DFT results

DFT-r2SCAN predicts that a Mg substitutional on W in WAl5 (P6322, no. 182) (substitution level 1/8) has an energy of substitution of 2.29 eV.